First-principles data

| compound | symmetry | system | functional | remark | result |
|---|---|---|---|---|---|
| ordered Sc0.5In0.5N | P-3m1 | - | GGA-PBEsol | - | computed band-gap energy 0.63 eV |
| ordered Mg0.5Zn0.5O | Cm | +4.5% strain applied along the [001] axis | GGA-PBE | - | hole effective mass m_h* harmonically averaged over directions 0.885 m_0; E_strain 9.000 meV per atom; σ (uniaxial, tension positive) 5.413 GPa |
| rock-salt hafnium monocarbide | Fm-3m | (001) biaxial strain, ε = -1% | GGA-PBE | - | D(E) averaged from about 0.2 eV below to about 0.2 eV above E_F 0.137 states/eV per atom; E_strain 4.550 meV per atom; average in-plane stress (tensile positive) -6.016 GPa |
| rock-salt TaC | Fm-3m | -2.4% biaxial strain in the (001) plane, other dimensions held | GGA-PBE | - | computed band-gap energy 0.00 eV |
| ordered Ge1.5Si1.5N4 | C2 | +2.4% strain applied along the [001] axis | DFT-LDA | - | mean atomic volume 10.3 Å³ per atom |
| bilayer Ruddlesden-Popper Sr3Mo2O7 | - | (001) biaxial strain, ε = -1% | PET-OMAD-S (machine-learned potential) | - | mean atomic volume 13.0 Å³ per atom |
| WMo3N4 | P-6m2 | +1.12% shear strain between [11-20] and [1-100] | PET-OMAD-S (machine-learned potential) | - | E_strain 0.578 meV per atom; stress in shear 1.761 GPa |
| BaAg2S2 | P-3m1 | - | GW (G0W0 from PBE) | - | computed band-gap energy 1.64 eV |
| HfZrN2 | P4/mmm | - | rev-vdW-DF2 | - | computed band-gap energy 0.00 eV |
| PdNi3Ge4 | Pm | -0.75% strain applied along the [001] axis | SevenNet-0 (machine-learned potential) | - | mean atomic volume 14.4 Å³ per atom |
| disodium chromate | Cmcm | - | PBE+U | doubtful | m_e* 3.42 m_0 |
| Ga2SeS | - | sheet | PBE+D3 | - | computed min. direct gap 2.234 eV |